First-principles data

formula	space group	system	theory	result
Mg₂MnAu₉	P4/mmm	neutral Au on the Mg site, calculated in a cell of 24 atoms	PBEsol+DMFT	highest long-lived on-site d-electron moment in the paramagnetic (PM) phase 3.813 μ_B; largest instantaneous d-shell moment m_inst 3.886 μ_B
ZrNbSe₃Te	Pm	-	BEEF-vdW	electronic DOS in a window of about ±0.4 eV centered on the Fermi energy 0.537 states/eV per atom
sodium manganese trichloride (NaMnCl₃)	R3̄	(101̄1) slab, thickness t = 10.8 Å	PBEsol+DMFT	computed band-gap energy 5.15 eV
ScInCrF₆	C2	-	optPBE-vdW	computed largest energy gap near the Fermi level 1.235 eV; computed ε(lowest unoccupied) − ε(highest occupied) 1.235 eV